Computed values

clean Ir(111), surface Ir atom (bonded to 9 Ir, and to Cl of the adsorbate; level with the adsorbate-free surface's top heavy atom; one of 3 alike) beside reacted SiHCl3 (split into Cl2Si (on Ir), H (on Ir) and Cl (on Ir)), adsorbed at an areal density of 0.98/nm² by PBEsol ΔSCF on r2SCAN+rVV10 geometries (remark: its lab check passed, but had no case like this; other products may be lower) → Ir 4f7/2 core-electron binding energy (CEBE) from E_F on a scale anchored to one measured line 60.48 eV, XPS chemical shift of Ir 4f7/2 from the substrate component -0.33 eV